Computed values

Q: What does HSE give for AgCuBrCl$_2$ in P$\bar{1}$?
A: The calculated electronic band gap is 2.03 eV.

Q: What does HSE give for Cs2RbMn3Cl9 in R-3m?
A: The calculated electronic band gap is 5.38 eV.

Task: estimate the HSE result for C$_{12}$H$_7$Cl$_4$NO$_2$S in P$\bar{1}$.
Answer: calculated electronic band gap 4.00 eV

Q: What does HSE give for Mg3Ta6O11 in P-3m1?
A: The calculated electronic band gap is 1.35 eV.

Task: estimate the HSE result for Cs$_5$In(P$_2$Se$_6$)$_2$ in P4$_2$/m.
Answer: calculated electronic band gap 2.10 eV

Q: What does HSE give for Rh2S3 in R-3c?
A: The calculated electronic band gap is 1.25 eV.
Experiment gives Rh2S3 (orthorhombic, Pbcn) a band gap of 0.8 eV (thermal gap).

Q: What does HSE give for RbTl$_2$GeS$_3$ in C2/m?
A: The calculated electronic band gap is 2.25 eV.

Task: estimate the r²SCAN result for NiRh$_3$B$_2$ in Ibam.
Answer: calculated electronic band gap 0.00 eV

Task: estimate the HSE result for BiMg$_2$MnO$_6$ in R3.
Answer: calculated electronic band gap 0.65 eV

Task: estimate the HSE result for CuCoSe$_4$ in P2/m.
Answer: calculated electronic band gap 0.00 eV

Task: estimate the r2SCAN+rVV10 result for C$_{26}$H$_{31}$NO$_3$ in P1.
Answer: calculated electronic band gap 4.30 eV

Task: estimate the HSE result for As$_2$TeSe$_2$ in R3m.
Answer: calculated electronic band gap 0.86 eV
Experimentally, As2TeSe2 (amorphous) has an optical gap of 1.01 eV (optical absorption edge).

Q: What does HSE give for Rb$_2$Ag$_2$SeS in Amm2?
A: The calculated electronic band gap is 2.62 eV.

Q: What does r²SCAN give for SrLaMg$_{10}$ in Pmmm?
A: The calculated electronic band gap is 0.00 eV.

Task: estimate the HSE result for Li$_2$AgP$_4$O$_{12}$ in P$\bar{1}$.
Answer: calculated electronic band gap 2.47 eV

Task: estimate the HSE result for LiAg5Cl6 in C2/m.
Answer: calculated electronic band gap 2.70 eV

Task: estimate the HSE result for MgCoIrSn in F$\bar{4}$3m.
Answer: calculated electronic band gap 0.00 eV

Task: estimate the HSE result for CaLaBiTe in R3m.
Answer: calculated electronic band gap 0.64 eV

Task: estimate the r²SCAN result for CaPt$_2$As$_2$ in P4/nmm.
Answer: calculated electronic band gap 0.00 eV

Task: estimate the HSE result for Fr$_2$PbF$_6$ in P$\bar{3}$m1.
Answer: calculated electronic band gap 5.60 eV

Task: estimate the HSE result for Fr$_2$AgCmF$_6$ in Fm$\bar{3}$m.
Answer: calculated electronic band gap 4.36 eV

Task: estimate the r²SCAN result for UCoP$_2$ in P4/nmm.
Answer: calculated electronic band gap 0.00 eV

Task: estimate the r2SCAN+rVV10 result for Rb$_2$MnCr$_2$Se$_6$ in C2/m.
Answer: calculated electronic band gap 0.47 eV

Task: estimate the HSE result for C14H12N4PbS2 in Pc.
Answer: calculated electronic band gap 4.03 eV

Task: estimate the r²SCAN result for Na$_3$Er$_3$ZrS$_8$ in R$\bar{3}$m (remark: 4f levels left out).
Answer: calculated electronic band gap 2.20 eV

Q: What does r²SCAN give for TmHg3 in P63/mmc (remark: 4f levels left out)?
A: The calculated electronic band gap is 0.00 eV.

Q: What does HSE give for Rb$_2$Th$_2$S$_5$ in Cmce?
A: The calculated electronic band gap is 1.99 eV.

Q: What does HSE give for KNpGeBr$_6$ in P$\bar{3}$1c?
A: The calculated electronic band gap is 3.76 eV.

Task: estimate the r²SCAN result for Pt$_9$In$_2$Sn in P4/mmm.
Answer: calculated electronic band gap 0.00 eV

Task: estimate the HSE result for YbGe$_2$VO$_7$ in P1.
Answer: calculated electronic band gap 2.52 eV

Task: estimate the HSE result for Pd$_2$SnSe$_3$ in P$\bar{3}$m1.
Answer: calculated electronic band gap 0.00 eV

Q: What does HSE give for C$_9$H$_{12}$N$_4$O in P2$_1$?
A: The calculated electronic band gap is 4.53 eV.